Sr2PdPt3 (space group R-3m, rhombohedral) was studied in r²SCAN+rVV10 (remark: doubtful: it includes the strain energy of another functional's geometry), where its energy of mixing from SrPt2 and SrPd2 in the Fd-3m structure equals -8.102 meV/atom.